1. ordered Sc0.25Ga0.25Al0.5N (space group P3m1, no. 156): HSE theoretical electronic band gap 4.08 eV
2. Ca2AuZn3 (space group R-3m): GGA-PBEsol lowest zone-center optical phonon frequency (negative if imaginary) 79.41 cm^-1, phonon-limited basal-plane resistivity at 300 K 13.96 μΩ-cm, phonon-limited electrical resistivity ρc at 300 K 14.43 μΩ-cm, electron-phonon coupling strength λ 0.408, electronic mean free path ℓ at 300 K 8.443 nm
3. TaTiW2 (space group Fm-3m, no. 225): r²SCAN atomic volume 16.4 Å^3/atom
4. Al4Ge (space group I4/m, no. 87): GGA-PBEsol atomic volume 16.6 Å^3/atom